- CsKSnClF3 (space group P21/m): HSE06 calculated band gap 4.67 eV
- Sc2ZrO5 (scandium zirconium oxide) (space group Cmcm): r²SCAN density 4.01 g/cm³, energy above competing phases 20 meV/atom, cohesive energy 7.29 eV/atom
- BaPtP (space group P63/mmc): r²SCAN root-mean-square Fermi velocity 5.36 10⁵ m/s, ratio of the middle to the lowest plasma frequency 4.5
- Rb2BiInBr6 (rubidium bismuth indium bromide) (space group I4/m): r2SCAN+rVV10 density 4.24 g/cm³, cohesive energy 2.85 eV/atom